First-principles data

Sr3Ga2SnPb (Imm2) was studied in DFT (PBEsol), where its elastic Debye temperature equals 224.1 K.
K2TeO4 (I4/mmm, No. 139) was studied in DFT (PBEsol), where its elastic Debye temperature equals 419.7 K.
Within DFT (PBEsol), K2SiH6 (P-3m1) is found to have an elastic Debye temperature of 415.4 K.
CuMnNi2 (C2/c, No. 15) was studied in PET-OMat-S (machine-learned potential) (remark: not the ground state), where its elastic Debye temperature equals 401.6 K.
Within DFT (PBEsol), Zr3TaN4 (Pmm2) is found to have an elastic Debye temperature of 616.5 K.
Within DFT (r2SCAN), MgLi2GeTe4 (I-4, No. 82) is found to have an elastic Debye temperature of 172.9 K.
Within DFT (PBEsol), AgCd2GaS4 (I-42m) is found to have an elastic Debye temperature of 237.2 K.
Within hybrid DFT (HSE06), W2GeP (P4mm, No. 99) is found to have an elastic Debye temperature of 482.7 K.
Within DFT (PBEsol), Ca6SiGeO2 (Fm-3m, No. 225) is found to have an elastic Debye temperature of 503.8 K.
In2Rh (I4/mcm, No. 140) was studied in DFT (r2SCAN) (remark: doubtful), where its elastic Debye temperature equals 283.2 K.
Au2RaCl6 (Immm, No. 71) was studied in DFT (PBEsol), where its elastic Debye temperature equals 128.2 K.
δ-AuSn (P63/mmc) was studied in DFT (PBEsol), where its elastic Debye temperature equals 168.6 K.
Zn2AgRu (P4/mmm, No. 123) was studied in hybrid DFT (HSE06), where its elastic Debye temperature equals 370.7 K.
Within PET-MAD-S 1.6 (machine-learned potential), In5P2Sb3 (Imm2, No. 44) is found to have an elastic Debye temperature of 222.3 K.
Within rVV10, Y2AsPSe8 (C2) is found to have an elastic Debye temperature of 178.6 K.
Within BLYP, Rb2MgI4 (I4/mmm) is found to have an elastic Debye temperature of 102.9 K.